DFT results

inward diffusion of P at the Si-terminated C49-TiSi2(021) surface, axes a < c < b, 1.2 P atoms/nm², from its most stable site up to 2.37 Å deep to that 2.37 to 4.73 Å deep | r2SCAN+rVV10 on rescaled rev-vdW-DF2 geometries (remark: not checked against measurements; the real surface would probably be partly covered by its own adatoms; a host atom moved far off its site; metastable, as a structure with a displaced host atom lies over 1 eV lower; the saddle leads to a state with a displaced host atom; not the effective barrier, as the route passes a lower minimum that would trap the atom) | saddle-point energy relative to the initial site, ZPE not included 2.08 eV
inward diffusion of F at the Si-terminated tetragonal MoSi2(112) surface, the most weakly bound atom of an adsorbed layer of 4.8 F atoms/nm² (4 per cell), with the others left on the surface, from its most stable site up to 2.15 Å deep to that 2.15 to 4.3 Å deep | RPBE on rescaled rev-vdW-DF2 geometries (remark: not checked against measurements; a host atom moved far off its site; not the effective barrier, as the route passes a lower minimum that would trap the atom) | saddle-point energy relative to the initial site, ZPE not included 3.03 eV
outward diffusive transport of O at the mixed Co–Si termination of CoSi2(110), 1.2 O atoms/nm², from its most stable site 2.15 to 4.3 Å deep to that up to 2.15 Å deep | RPBE on rescaled rev-vdW-DF2 geometries (remark: not checked against measurements; not the effective barrier, as the route passes a lower minimum that would trap the atom) | saddle-point energy relative to the initial site, ZPE not included 0.78 eV